First-principles data

bare tetragonal SrTiO3(001), TiO2-ended, ordered monolayer of the thiol C18H38S (R-SH → RS* + H*, R = octadecyl, H* on a surface anion) by BEEF-vdW on rev-vdW-DF2 geometries (remark: not checked against measurements; a small difference, which magnifies errors; at one density or more, protons moved, so the layer isn't quite the equation's product) -> grafting energy per additional molecule between grafting densities of 3.30 and 4.95 nm⁻² (negative = favourable) -2.0 eV
bare monoclinic ZrO2(001), ordered monolayer of the sulfonic acid C4H10O3S (R-SO3H → RSO3* + H*, R = butyl, H* on a surface anion) by rev-vdW-DF2 (remark: not checked against measurements; the surface may rebuild to a lower form; a small difference, which magnifies errors; at one density or more, includes a rearrangement of the surface) -> grafting energy per additional molecule between grafting densities of 2.48 and 3.73 nm⁻² (negative = favourable) -2.8 eV
clean iridium (111) surface, ordered monolayer of the carboxylic acid C11H5F17O2 (R-COOH → RCOO* + ½ H2, R = 1H,1H,2H,2H-perfluorodecyl) by BEEF-vdW on rev-vdW-DF2 geometries (remark: not checked against measurements; a thicker slab probably binds a little more strongly; a small difference, which magnifies errors) -> grafting energy per additional molecule between grafting densities of 2.24 and 2.62 nm⁻² (negative = favourable) -2.3 eV, grafting energy per additional molecule between grafting densities of 2.62 and 3.14 nm⁻² (negative = favourable) -1.4 eV
unfunctionalized AlN(10-10), ordered monolayer of the phosphonic acid C4H11O3P (R-PO(OH)2 → RPO3H* + H*, R = butyl, H* on a surface anion) by r2SCAN+rVV10 on rev-vdW-DF2 geometries (remark: not checked against measurements; a small difference, which magnifies errors; at one density or more, protons moved, so the layer isn't quite the equation's product) -> grafting energy per additional molecule between grafting densities of 2.59 and 3.24 nm⁻² (negative = favourable) -7.4 eV